First-principles data

## α-TeO2 [P41212]
r²SCAN results
computed band-gap energy: 3.43 eV
observed: optical gap 3.75 eV (α)

## Hf₂V₃Si [P6₃/mmc, No. 194]
r²SCAN results
bulk modulus B: 128 GPa

## alpha-SnO [P4/nmm], temperature: 900, bands: hse06, carriers: electrons, doping: 19
strained cells' stresses (r2SCAN) results
longitudinal modulus M passed to AMSET: 71 GPa

## Bi₃NbO₇ [C222₁, No. 20]
HSE06, of the electrons alone, at long wavelengths results
linear birefringence: 0.057
refractive index: 2.416

## Ag₂BiNi₂V₂O₈(AsO₄) [C2/c, No. 15]
r2SCAN+U results
remark: the magnetic order is undecided
net magnetic moment μ: 0.20 μ_B/atom

## NbTcSi [P6̄2m, No. 189]
r²SCAN results
density: 8.22 g/cm^3
energy above the convex hull of competing phases: -102 meV per atom
E_coh: 6.47 eV atom⁻¹
DOS at the Fermi level: 0.79 per eV per atom

## LiNi₁₂O₁₃ [R3̄m, No. 166]
r²SCAN results
largest local moment: 1.57 μ_B
saturation magnetization: 0.00 T
magnitude of the spin polarization at the Fermi level: 0.00 %
energy of the lowest non-ferromagnetic order relative to the ferromagnetic state: -135 meV per magnetic atom

## RuAl₆Ge₂ [P6̄2m, No. 189]
r²SCAN results
density: 4.59 g/cm^3
energy above the convex hull of competing phases: 91 meV per atom
E_coh: 4.13 eV atom⁻¹
DOS at the Fermi level: 0.25 per eV per atom

## Ag₂AuGe₅P₆ [I4̄2m, No. 121]
r2SCAN+rVV10 results
net magnetic moment μ: 0.00 μ_B/atom

## Mn₃PtO₆ [Cmmm, No. 65]
r2SCAN+U results
bulk modulus B: 182 GPa

## Ga₄Bi₃Sb [I4̄2m, No. 121], (110) facet
r²SCAN results
surface energy γ: 0.44 J/m^2

## YAuH₂ [P4/nmm, No. 129]
GGA-PBEsol results
density: 9.82 g/cm^3
energy above the convex hull of competing phases: 76 meV per atom
DOS at the Fermi level: 0.43 per eV per atom

## NaBr2Cl [Pnma]
HSE results
computed minimum direct energy gap: 2.50 eV

## Lu₂W₃O₁₂ [Pm, No. 6]
r²SCAN results
remark: without LO-TO splitting
highest-frequency Γ mode without LO–TO splitting: 1034 cm-1

## K₄ZnGa₁₂Sb₄P₆ [I4̄3m, No. 217]
r²SCAN results
net magnetic moment μ: 0.00 μ_B/atom

## Cs₂Au₃ [R3̄m, No. 166], (0001) facet
r2SCAN+rVV10 results
work function: 1.73 eV